{"formula": "Cd5Al3", "sg": "Amm2", "case": "-1.5% biaxial strain in the (001) plane", "xc": "optB86b-vdW", "remark": "doubtful: the cells may differ in a second way, such as a distortion that only some of them made, so their differences needn't come from the stated change", "electronic density of states near the Fermi level (within about 0.2 eV) [states/eV per atom]": 0.355}
{"formula": "Co3 Pt1 Si4", "sg": "Amm2, #38", "xc": "DFT (PBE)", "electronic density of states near the Fermi level (within about 0.2 eV) [states/eV per atom]": 0.475, "spin polarisation near the Fermi level [%]": -39.48, "maximum local spin moment [μB]": 0.593}
{"formula": "Fe7 Ni1", "sg": "C2/m, #12", "xc": "DFT-LDA", "electronic density of states near the Fermi level (within about 0.2 eV) [states/eV per atom]": 1.208, "spin polarisation near the Fermi level [%]": 8.93, "maximum local spin moment [μB]": 1.973}
{"formula": "Ni4GeSi3", "sg": "Pm", "xc": "DFT-LDA", "electronic density of states near the Fermi level (within about 0.2 eV) [states/eV per atom]": 0.260}
{"formula": "Ag1 Co1 F6 K2", "sg": "Fm-3m, #225", "xc": "DFT (PBEsol)", "electronic density of states near the Fermi level (within about 0.2 eV) [states/eV per atom]": 0.980, "spin polarisation near the Fermi level [%]": -70.79, "maximum local spin moment [μB]": 2.746}
{"formula": "NbC2", "sg": "P6/mmm", "case": "on the lattice of NbB2", "xc": "DFT (PBEsol)", "electronic density of states near the Fermi level (within about 0.2 eV) [states/eV per atom]": 0.505, "average band velocity magnitude at EF [10⁵ m/s]": 7.658, "direction-averaged Drude plasma frequency [eV]": 9.881, "intraband plasma energy for polarisation parallel to the basal plane [eV]": 9.920, "ħω_p,c [eV]": 9.801, "orientation-averaged ρλ product [10⁻¹⁶ Ω m²]": 4.334}
{"formula": "Cr1 Se2 Te2 V1", "sg": "P-6m2, #187", "case": "+1.5% biaxial strain parallel to (0001)", "xc": "DFT (PBE)", "electronic density of states near the Fermi level (within about 0.2 eV) [states/eV per atom]": 0.588, "spin polarisation near the Fermi level [%]": 45.75, "maximum local spin moment [μB]": 2.535}
{"formula": "Co2 Fe2 Ni1", "sg": "C2/m, #12", "case": "P = 10 GPa", "xc": "DFT (PBE)", "electronic density of states near the Fermi level (within about 0.2 eV) [states/eV per atom]": 0.957, "spin polarisation near the Fermi level [%]": -56.37, "maximum local spin moment [μB]": 2.512}
{"formula": "C1 N4 Ti1 V4", "sg": "P3m1, #156", "case": "constrained to the W4TiCN4 lattice", "xc": "DFT (PBE)", "electronic density of states near the Fermi level (within about 0.2 eV) [states/eV per atom]": 0.459, "spin polarisation near the Fermi level [%]": -19.40, "maximum local spin moment [μB]": 0.494}
{"formula": "Pd2Si (dipalladium silicide)", "sg": "P6_3/mmc, #194", "xc": "DFT (PBE)", "electronic density of states near the Fermi level (within about 0.2 eV) [states/eV per atom]": 0.459}
{"formula": "Ag2 F1 Li2 P1", "sg": "P4mm, #99", "case": "P = 10 GPa", "xc": "optB88-vdW", "electronic density of states near the Fermi level (within about 0.2 eV) [states/eV per atom]": 0.323}
{"formula": "Re1 S1 Te1", "sg": "P-6m2, #187", "xc": "DFT-LDA", "electronic density of states near the Fermi level (within about 0.2 eV) [states/eV per atom]": 0.874}